Calculated properties

CCHCCHCC adsorbate on Ru(10-15); rev-vdW-DF2; shortest C–Ru bond length between adsorbate and surface 1.99 Å; largest C-C bond length inside the adsorbate 1.45 Å; carbon–hydrogen bond length in the adsorbate 1.10 Å